| compound | symmetry | method | result |
|---|---|---|---|
| Cr3O24P6Ti4 | P-1, #2 | r²SCAN+U | per-atom electron population of the occupied O(2p) states 5.0; occupied O 2p band centre relative to the VBM -5.39 eV |
| Al2Au2MgY | P-3m1, #164 | r²SCAN | per-atom electron population of the occupied Y(4d) states 2.1; DOS-weighted average of E − EF over occupied Y 4d states -2.31 eV; per-atom electron population of the occupied Au(5d) states 9.6; DOS-weighted average of E − EF over occupied Au 5d states -5.54 eV; per-atom electron population of the occupied Al(3p) states 2.7; DOS-weighted average of E − EF over occupied Al 3p states -3.06 eV |
| AgAsLi2Se4 | I-4, #82 | r²SCAN+rVV10 | per-atom electron population of the occupied Ag(4d) states 9.8; occupied Ag 4d band centre relative to the VBM -3.00 eV; per-atom electron population of the occupied As(4s) states 1.5; occupied As 4s band centre relative to the VBM -12.37 eV; per-atom electron population of the occupied As(4p) states 2.8; per-atom electron population of the occupied Se(4p) states 4.7 |
| As2NaO8Pa | I-4m2, #119 | r²SCAN | per-atom electron population of the occupied Pa(6d) states 1.5; occupied Pa 6d band centre relative to the VBM -3.43 eV; per-atom electron population of the occupied Pa(5f) states 1.4; occupied Pa 5f band centre relative to the VBM -1.90 eV; per-atom electron population of the occupied As(4s) states 0.6; occupied As 4s band centre relative to the VBM -7.90 eV |
| Co4GeMn3 | I4/mmm, #139 | r²SCAN | per-atom electron population of the occupied Ge(4p) states 3.3; DOS-weighted average of E − EF over occupied Ge 4p states -4.43 eV |
| AsCsSe2 | Pbca, #61 | r²SCAN+rVV10 | per-atom electron population of the occupied Cs(5p) states 6.0; occupied Cs 5p band centre relative to the VBM -8.32 eV; per-atom electron population of the occupied As(4s) states 1.8; occupied As 4s band centre relative to the VBM -10.70 eV; per-atom electron population of the occupied As(4p) states 2.9; per-atom electron population of the occupied Se(4p) states 4.6 |
| AgInTe3Ti | P2_1/m, #11 | r²SCAN+rVV10 | per-atom electron population of the occupied Ag(4d) states 9.8; DOS-weighted average of E − EF over occupied Ag 4d states -5.23 eV; per-atom electron population of the occupied In(5s) states 1.8; DOS-weighted average of E − EF over occupied In 5s states -4.05 eV; per-atom electron population of the occupied In(5p) states 1.2; per-atom electron population of the occupied Ti(3d) states 2.8 |
| InMg2Rh4Sc | P4/mmm, #123 | r²SCAN | per-atom electron population of the occupied In(5p) states 2.4; DOS-weighted average of E − EF over occupied In 5p states -3.23 eV |